Computed values

Compound	Symmetry	Case	Theory	Remark	Result
reactant complex of the gas-phase silylation Cu(dmap)2 + SiH2Cl2 → Cu(SiHCl2)(dmap) + Hdmap	-	doublet; Hdmap: 1-dimethylamino-2-propanol, dmap: 1-dimethylamino-2-propoxide	r2SCAN-D4//ωB97X-D3(BJ)	not checked against measurements	enthalpy relative to the separated reactants at 298 K -50.0 kJ mol⁻¹
c-Si	-	F-Ge pair (Fᵢ–Ge(Si)), μ_tot(q = 0) = 1 μB, μ_tot(q = -1) = 0 μB, q = 0 in a metastable atomic configuration	HISS	one charge is never the lowest (negative U); the pair isn't bound at some charges; such barriers missed their lab check, and real ones can be far lower	classical electron capture barrier at charge 0 from the configuration coordinate diagram 1.00 eV
interstitial O near the interface of SiO2 on 4H-SiC(1-100)	-	0.1 Å into the amorphous SiO2 from interface 2, bonded to 1 C + 2 Si at charge +2, bonded to 2 Si at charge -2	DFT-r2SCAN	one site in one model; shallow levels aren't counted; its rebonding leaves an atom further out short of a bond; its depth differs with its charge	trap charge state in equilibrium with EF at Ev of 4H-SiC 1 e; equilibrium defect charge with EF aligned to the bottom of the conduction band of 4H-SiC -2 e
zinc blende AlN with Sr on 12.5% of the cation sites and Ge on 12.5% of the cation sites	-	stress-free, one quasi-random Al36Sr6Ge6N48 cell	r2SCAN+rVV10	-	unit-cell volume per cation site 22.97 Å^3
non-crystalline In–Ga–Zn oxide with [In]:[Ga]:[Zn] = 3:1:2	-	H atom (neighbours In at 1.82 Å (which has 4 O), Zn at 1.98 Å (5 O); nearest O at 2.65 and 2.67 Å) at interstitial H (charge -1; as H on metal; nearest metals In at 1.8 Å, Zn at 2.0 Å, Ga at 2.7 Å, In at 2.8 Å and Zn at 2.9 Å)	HSE06 on r2SCAN geometries	such values missed their lab check, which had only other elements; a learned potential made the glass; usually not the lowest form at this charge; includes a lasting rearrangement of the glass	²H quadrupole coupling constant C_Q 0.041 MHz; EFG tensor asymmetry 0.38
bare alpha-quartz SiO₂ (0001) with a siloxane (Si–O–Si) bridged termination	-	surface Si atom (bonded to 3 O, and to N of the adsorbate; 0.1 Å below the adsorbate-free surface's top heavy atom) beside the adsorbed product of the step SiMe3(NMe2) → SiMe3* + NMe2*, areal coverage of 0.70 per square nanometer	r2SCAN+rVV10	the product may have lower forms	minimum Si–O bond length 1.59 angstrom; largest bond length d(Si–O) 1.73 angstrom; silicon–nitrogen bond distance to the adsorbate 1.72 angstrom
Pd diffusion along the Σ7 (21-30)[0001] symmetric tilt grain boundary in hcp Ru	-	-	DFT-r2SCAN	this method missed its lab check; may depend on the cell's width	barrier to palladium migration by an interstitial or interstitialcy mechanism along [45̄10] 3.62 eV
o-HfO₂	Pca2₁, no. 29	Ti-F pair (TiHf–FO), charge 0, spin 1/2, on the O site with 3 Hf at a mean 2.10 Å, about C1 symmetry, nucleus: Ti with 6 O at 2.04 to 2.39 Å and 1 F at 2.15 Å, part of the defect and with the most spin	DD-PBE0 on HSE06 geometries	transition-metal guests' couplings missed their lab check; much of the isotropic part may be the PAW potential's error; the electron may be partly the host's own; the orbital term is left out, and may be large	⁴⁷Ti isotropic hyperfine coupling constant 45.5 MHz
α-Al₂O₃(0001) bearing 15.3 bridging OH per nm² (hydroxylated)	-	reaction O-H* + InCp → O-In* + CpH (first ligand exchange), cell area 1.37 nm²	transition-state theory on rev-vdW-DF2//r2SCAN+rVV10	r2SCAN+rVV10 missed its lab check on barriers	lg(k/s⁻¹) for passage over the barrier from the adsorbed state at 300 °C 3.4; lg(k/s⁻¹) for passage over the barrier from the adsorbed state at 400 °C 4.8
the aqueous cleavage of the Si-N bond of Si(CH3)3-NHSiH3 (a cluster model of SiCN) by two HF	-	3 further explicit waters, etchant at 1 mol/L, its parts already together, associative path	ωB97M-V/SMD//B3LYP-D4	this method missed its lab check; ωB97M-V's Si-N barriers are far below those from measured etch rates	ΔG‡ component at 25 °C from the electronic energy in vacuum 11.3 kJ mol⁻¹; implicit solvation contribution to the free energy barrier at 25 °C -40.7 kJ mol⁻¹; zero-point vibrational energy (ZPVE) contribution to the Gibbs energy of activation at 25 °C 10.1 kJ mol⁻¹; finite-temperature enthalpy correction to the Gibbs free energy barrier (without ZPVE) at 25 °C 2.8 kJ mol⁻¹; −TΔS‡ at 25 °C 48.1 kJ mol⁻¹
amorphous CaMgSi2O6	-	reaction Ca-O + H2 → Ca-H + H-O of one molecule with one Ca-O bond, at one 2.33 Å bond picked as typical, with the attacked Ca bonded to 8 O, and the leaving O to 1 Si, 1 Mg and 2 Ca at angles of 84°, 91° and 140° to the bond, at the transition state	r2SCAN+rVV10	a learned potential made the glass; other bonds change too	Ca–O distance (attacked atom to leaving atom) 3.24 angstrom; separation between the Ca under attack and the incoming molecule's attacking H 2.11 angstrom; distance of the transferred hydrogen from the incoming molecule's attacking hydrogen 1.00 angstrom; interatomic distance between the departing O and the migrating H 1.15 angstrom
layered hexagonal (held flat) Zn0.67Mg0.33O with Se on 2.08% of the anion sites	-	stress-free, one quasi-random Zn32Mg16O47Se cell	DFT-r2SCAN	not checked against measurements	cell parameter a 3.457 angstrom; unit-cell edge c 4.412 angstrom